Formula	Space group	System	Theory	Remark	Surface energy [J/m2]
Y-Ir-Al compound Y2Ir3Al9	Cmcm, no. 63	(310) face	DFT (r2SCAN)	-	1.70
copper titanium tantalum oxide Cu2Ti3Ta2O13	C2/c, no. 15	(511) face	r²SCAN+U	-	1.18
calcium ruthenium oxide Ca3RuO	Pm-3m, no. 221	(110) face	DFT (r2SCAN)	-	0.84
MgAl2GeP4	Pmn2_1, no. 31	(210) face	DFT (r2SCAN)	-	0.82
K4P2O6·4H2O	Cc, no. 9	(11-1) face	DFT (r2SCAN)	-	0.35
cesium silver neodymium chloride Cs2AgNdCl6	Fm-3m, no. 225	(100) face	r²SCAN+rVV10	-	0.30
strontium ruthenium germanide SrRuGe3	I4mm, no. 107	(100) face	DFT (r2SCAN)	-	0.93
osmium zinc gallium silicide Os4ZnGa6Si	P2, no. 3	(100) face	DFT (r2SCAN)	may be polar	1.82
Sr10Ca2Ga4Al10O32Te	I-4, no. 82	(100) face	DFT (r2SCAN)	perhaps lowered by a distortion	1.18
dysprosium cobalt boride DyCo2B2	I4/mmm, no. 139	(105) face, non-spin-polarized	DFT (r2SCAN)	-	2.32
LaSiC6	P2/m	(001) surface	r²SCAN+D4	-	0.22
Ba2ZnWO6	Fm-3m	(110) surface	DFT (r2SCAN)	-	0.96